Computed values

compound & case & theory & remark & Hf 4f7/2 binding energy (referenced to the vacuum level of the adsorbate-free surface, calibrated to one measured line) [eV] \\
\hline
pristine (001) facet of m-HfO2 & surface Hf atom (bonded to 5 O, and to Cl of the adsorbate; 0.8 Å below the adsorbate-free surface's top heavy atom; one of 2 alike) beside intact adsorbed TiCl4, adsorbed at a surface density of 0.95 × 10¹⁴ per cm² & PBEsol ΔSCF on r2SCAN+rVV10 geometries & its lab check passed, but had no case like this; the surface is metastable, as it has a lower form; its calibration, in a metal, may not carry over; at best metastable, as a reacted form is lower; less sure for a transition metal in a compound & 21.72 \\